First-principles data

Crystal; Case; Theory; Remark; Result
the reaction RuCl4* + AlH3* → AlH3Cl* + RuCl3* on Ru(0001); -; harmonic transition-state theory on optB88-vdW//rev-vdW-DF2; "the same calculation in rev-vdW-DF2 missed its lab check on barriers; the saddle is only one stage's, and another may be higher; DFT didn't follow the whole path"; "log10 of the forward rate constant in s⁻¹ (200 °C, per site at unit coverages) 8.5; log10 of the forward rate constant in s⁻¹ (300 °C, per site at unit coverages) 9.2; log10 of the forward rate constant in s⁻¹ (400 °C, per site at unit coverages) 9.7; log10 of the backward rate constant in s⁻¹ (300 °C, per site at unit coverages) 4.3"
dissociation of Si(CH3)3(OC(CH3)(CHC(CH3)(O)))* into acac* and Si(CH3)3* on the Mo(110) surface; acac: acetylacetonate; harmonic transition-state theory on RPBE//rev-vdW-DF2; it probably has a faster way to split; "log10 of the forward rate constant in s⁻¹ (200 °C) 3.1; log10 of the forward rate constant in s⁻¹ (300 °C) 4.6; log10 of the forward rate constant in s⁻¹ (400 °C) 5.7; log10 of the backward rate constant in s⁻¹ (300 °C, per site at unit coverages) -1.3; log10 of the reaction probability per collision from the gas (300 °C) -10.1"